{"formula": "Ru diffusion along the Σ7 (321)[-111] symmetric tilt grain boundary in fcc Rh", "xc": "DFT (PBEsol)", "remark": "the same calculation in r2SCAN missed its lab check; not relaxed in its magnetic state", "E_segr vs the solute in its ground-state site in bulk Rh (<0 = bound) [eV]": -0.03}